DFT results

transition-state theory on HSE06-D3(BJ)//r2SCAN+rVV10 run on non-crystalline Al2O3 with 7.2 surface OH groups per square nanometer, reaction O-H* + AlMe3 → O-AlMe2* + CH4 (AlMe3 = trimethylaluminium), 1.11 nm² surface unit cell, gas-phase pressure of 10 Pa (remark: r2SCAN+rVV10 missed its lab check on sticking probabilities; a lower path may exist; includes a surface proton's move; one patch of a glass that a learned potential made; the slab has a lower form) finished: Arrhenius activation energy of the reaction from the adsorbed state (250 °C) = 0.37 eV, log10 of the rate constant of the reaction from the adsorbed state in s⁻¹ (250 °C) = 9.3
transition-state theory on r2SCAN+rVV10 run on bare Ru(0001), reaction HfCp(NMe2)3 → C11H22HfN3* + H* (by C-H scission; HfCp(NMe2)3 = (cyclopentadienyl)tris(dimethylamido)hafnium) at a full inhibitor layer of trimethylamine (bound by NMe3 → C3H8N* + ½ H2; 3.2 per nm²), 1.57 nm² cell, gas at 10 Pa (remark: not checked against measurements; an unconfirmed saddle; the inhibitors move aside, over an unknown barrier; with estimated vibrations) finished: Arrhenius activation energy of the reaction from the adsorbed state (250 °C) = 1.23 eV, log10 of the prefactor of the reaction from the adsorbed state in s⁻¹ (250 °C) = 8.4, log10 of the rate constant of the reaction from the adsorbed state in s⁻¹ (250 °C) = -3.4, log10 of the reverse rate constant in s⁻¹ (250 °C) = 8.5, log10 of the reaction probability per collision (250 °C) = -15.2
transition-state theory on r2SCAN+rVV10 run on clean W(110) surface, reaction [CH2O]* + Mo(NtBu)2(NMe2)2 → NMe2* + [CH2O]Mo(NtBu)2(NMe2)* (Mo(NtBu)2(NMe2)2 = bis(tert-butylimido)bis(dimethylamido)molybdenum) at a full inhibitor layer of trimethoxy(propyl)silane (bound by Si(nPr)(OMe)3 → SiC5H13O2* + CH2O* + ½ H2; 2.0 per nm²), 1.48 nm² surface unit cell, gas-phase pressure of 10 Pa (remark: not checked against measurements; an unconfirmed saddle; with estimated vibrations) finished: Arrhenius activation energy of the reaction from the adsorbed state (250 °C) = 2.34 eV, log10 of the prefactor of the reaction from the adsorbed state in s⁻¹ (250 °C) = 9.3, log10 of the rate constant of the reaction from the adsorbed state in s⁻¹ (250 °C) = -13.3, log10 of the reverse rate constant in s⁻¹ (250 °C) = 7.7, log10 of the forward rate per site in s⁻¹, ignoring the reverse reaction (250 °C) = -21.3
transition-state theory on rev-vdW-DF2//r2SCAN+rVV10 run on amorphous SiO2 with 4.1 OH per nm², reaction [C2H3O2]* + HfCpCl3 → Cl* + [C2H3O2]Hf(C5H5)Cl2 (HfCpCl3 = trichloro(cyclopentadienyl)hafnium) at a full inhibitor layer of acetic acid (bound by AcOH + OH* → C2H3O2* + H2O; 3.4 per nm²), 1.45 nm² cell, gas at 10 Pa (remark: not checked against measurements; an unconfirmed saddle; one patch of a glass that a learned potential made; the slab has a lower form; with estimated vibrations) finished: Arrhenius activation energy of the reaction from the adsorbed state (250 °C) = 1.15 eV, log10 of the rate constant of the reaction from the adsorbed state in s⁻¹ (250 °C) = 2.0, log10 of the reverse rate constant in s⁻¹ (250 °C) = 3.1, log10 of the reaction probability per collision (250 °C) = -10.5